formula; space group; method; shear modulus [GPa]; Young's modulus [GPa]
Hf6C2N3; P-31m, #162; GGA-PBEsol; 149; 367
In3VO7; Cmcm, #63; r²SCAN; 69; 182
hexagonal Mn3Ga; -; r²SCAN; 62; 149
Y2CoNi5; R3m, #160; r²SCAN; 51; 136
Ti3V2N3; I4/mmm, #139; r²SCAN; 162; 403
Zr5C4; I4/m, #87; GGA-PBEsol; 140; 338
ScTi3O; Pm-3m, #221; r²SCAN; 66; 169
KRuP; P4/nmm, #129; r²SCAN; 14; 33
Ti5Sn2N3; R-3m; r²SCAN+rVV10; 93; 236
ZrCuSiAs-type LaZnAsO; -; r²SCAN; 42; 106
LaPd2Al10; Fmmm; r²SCAN; 49; 126
OsZn15Sn16Sb32; P-4; GGA-PBEsol; 22; 56
Pd5PbSe2; I4/mmm, #139; r²SCAN+rVV10; 29; 75
Ba7CaTi20O36; P1; r²SCAN+U; 91; 227
Sr2Hf7O16; R-3; r²SCAN; 98; 252
Ta4GaC2; Cmcm; r²SCAN; 113; 294